Computed values

With a learned potential, at 300 K with vibrations, on a structure that the potential relaxed and DFT didn't, we obtain for tetragonal Ti₂WGe₂ [P4/mbm, tetragonal] a volume at 300 K with vibrations by a learned potential of 15.52 Å³ per atom.